Q: What does SevenNet-0 (machine-learned potential) give for O substituting for N (site 2 of 4) in Si2GeN4 (P21/m) (1 in 16)?
A: The energy of substitution is -1.2 eV.

Task: estimate the PBEsol result for a S dopant on a N site (SN) in rock-salt hafnium(III) nitride (1 out of 16).
Answer: energy of substitution 2.9 eV

Task: estimate the r2SCAN result for an In dopant on an As site (InAs) in Sr2CuAsO6 (#225) (1 out of 4) (remark: doubtful: it includes the strain energy of another functional's geometry).
Answer: energy of substitution 2.0 eV

Q: What does MACE-MPA-0 (machine-learned potential) give for a Ti dopant on an Al site (TiAl) in ScAl2Ga3As6 (#157) (1 out of 6)?
A: The energy of substitution is 0.4 eV.

Q: What does MACE-MPA-0 (machine-learned potential) give for a Ti dopant on a Ga site (TiGa) in indium gallium zinc oxide (#160) (1 out of 4)?
A: The energy of substitution is -2.8 eV.

Task: estimate the PBE result for a C dopant on a N site (CN) (site 3 of 3) in Sc4AlN5 (#166) (1 out of 20) (remark: doubtful: it includes the strain energy of another functional's geometry).
Answer: energy of substitution 3.8 eV

Q: What does PBEsol give for a Ga dopant on a Si site (GaSi) (next to 1 Hf, 2 Si, 4 Ti and 2 Zr) in HfZrTi2Si4 (#2) (1 out of 16)?
A: The energy of substitution is 0.5 eV.

Task: estimate the PBE result for O substituting for N (next to 3 Sc and 3 Y) in YScAlN3 (P3m1) (1 in 12).
Answer: energy of substitution -2.9 eV

Task: estimate the PBEsol result for a P dopant on a Si site (PSi) (site 8 of 9) in GeSi3 (#156) (1 out of 27).
Answer: energy of substitution 0.3 eV

Task: estimate the PBEsol result for a Zr dopant on a vanadium site (Zr_V) in K2MnV2O7 (#113) (1 out of 4).
Answer: energy of substitution -0.7 eV

Q: What does PBE give for a Li dopant on a Hg site (LiHg) in CdHgZn2Se2S2 (#6) (1 out of 4) (remark: doubtful: it includes the strain energy of another functional's geometry)?
A: The energy of substitution is -1.3 eV.

Task: estimate the RPBE result for In substituting for Ga in Al3GaAs4 (P-43m) (1 in 4) (remark: doubtful: it includes the strain energy of another functional's geometry).
Answer: energy of substitution 0.3 eV